crystal & space group & case & method & remark & result & experiment \\
\hline
AlPd₂Mg₂ & No. 71 & uniaxial strain ε = +1.5% along [001] & TASK & - & density of states within about 0.2 eV of the Fermi energy 0.341 states/eV per atom & - \\
TlCuO₂ & No. 166 & - & HISS & without LO-TO splitting & highest Γ-point phonon frequency 664 cm⁻¹ & - \\
Rh₆Sc₂B & No. 225 & - & GGA-PBEsol & - & Poisson's ratio νH in the Hill approximation 0.297; polycrystalline longitudinal elastic wave velocity vl 6.110 km s⁻¹; transverse sound velocity vt of the polycrystalline aggregate 3.282 km s⁻¹; θD from the mean sound velocity 455.0 K & - \\
ZrLiSe₂ & No. 164 & - & GGA-PBEsol & - & density of states within about 0.2 eV of the Fermi energy 0.390 states/eV per atom; ⟨vF⟩ 5.372 10⁵ m/s & - \\
CrV₂Ti₃N₆ & No. 12 & - & r²SCAN+rVV10 & - & density of states within about 0.4 eV of the Fermi energy 0.456 states/eV per atom; spin polarisation of the electronic states near the Fermi level 12.93 %; maximum atom-resolved spin moment 2.350 Bohr magnetons & - \\
AlFeCr₂ & No. 47 & (001) plane strained biaxially by +1.2% & r²SCAN & without LO-TO splitting & highest Γ-point phonon frequency 385 cm⁻¹ & - \\
Al₂GaP₂Sb & No. 119 & - & PET-MAD-S 1.6+D3(BJ) (machine-learned potential) & - & cell volume per atom 22.8 Å^3/atom & - \\
CuIrMg₄ & No. 97 & 2.5 GPa & HSE & - & calculated energy gap 0.00 eV & - \\
Be₂LiKAs₂ & No. 164 & at the lattice parameters of KLiBe₂P₂ & r²SCAN & - & mean nearest-neighbour (NN) spacing 2.427 Å; average As-site bond length (3 nearest neighbors) 2.129 Å & - \\
Ca₂MgS₃ & No. 71 & - & MN12-SX & - & calculated minimum direct energy gap 4.362 eV & - \\
MoCr7 & I4/mmm & - & r²SCAN-L & - & formation energy from the elements 0.12 eV/atom & - \\
Zn₃Ag & No. 139 & - & N12 & - & calculated energy gap 0.00 eV & Ag0.25Zn0.75 (alloy, P63/mmc): band gap = 0 eV (a metal, no gap) \\
Hf₂CuSb₃ & No. 115 & - & WC & doubtful: it includes the strain energy of another functional's geometry & formation energy from the elements -0.40 eV/atom & - \\
TiCrNaS₄ & No. 8 & - & GGA-PBEsol & - & cell volume per atom 19.6 Å^3/atom & - \\
Cu₃PdLa₂ & No. 25 & - & PET-OMat-S (machine-learned potential) & - & lowest zone-center optical phonon frequency (negative if imaginary) 61.87 cm⁻¹ & - \\
Bi₃Al₅Se₃ & No. 25 & - & HSE12s+SOC & - & cell volume per atom 30.0 Å^3/atom & - \\
RuWSi₂ & No. 187 & - & SCAN & - & density of states within about 0.2 eV of the Fermi energy 0.371 states/eV per atom; ⟨vF⟩ 4.712 10⁵ m/s & - \\
TiTaC₂ & No. 59 & - & r²SCAN+SOC & - & formation energy from the elements -0.95 eV/atom & - \\
BiAuBa₂ & No. 225 & - & PET-OMAD-S (machine-learned potential) & - & modulus of rigidity (Hill average) 14.85 GPa; aggregate Young's modulus Y (VRH) 38.66 GPa; elastic stiffness coefficient c11 61.77 GPa; elastic stiffness coefficient c12 17.89 GPa; elastic stiffness coefficient c44 11.38 GPa; Poisson's ratio νH in the Hill approximation 0.302 & - \\
Mg5ZnS2Te4 & Cm & - & HSE & - & cell volume per atom 28.9 Å^3/atom & - \\
spinel Al₂CdO₄ & - & - & mBEEF & - & cell volume per atom 10.5 Å^3/atom & - \\
InNi₂Ti₂Sb & No. 122 & - & vdW-DF3-opt2 & - & directionally averaged hole effective mass (harmonic mean) 0.960 mₑ & - \\
Sn₄SiGe₃ & No. 25 & - & r²SCAN & - & maximum distance from Sn to its first-shell neighbors 2.778 Å & - \\
Zn₅S₃Te₂ & No. 5 & - & HSE & - & lattice parameter along the a axis 12.74 Å; b 5.710 Å; lattice parameter c 9.024 Å; mass density 4.848 g cm⁻³; mean nearest-neighbour (NN) spacing 2.418 Å; β (conventional cell) 134.9 deg & - \\